formula; case; theory; atomic spin population (Voronoi partitioning) [electrons]
baddeleyite-type HfO2; La_Hf–Ta_Hf, charge +1, spin 1/2, about C1 symmetry, nucleus: Hf with 7 O at 2.02 to 2.23 Å, 3.12 Å from the atom with the most spin; DD-PBE0 on HSE06 geometries; -0.004